DFT results

- near-interfacial H_i defect in an a-ZrO₂/a-Al₂O₃ stack, 0.6 Å inside a-Al₂O₃ from interface 1, coordinated by 1 O (q = +1) or 2 Zr (q = -1): HISS (remark: one site in one model; the same calculation in HSE06 missed its lab check) (+1/-1) charge transition level above the a-ZrO₂ VBM 4.35 eV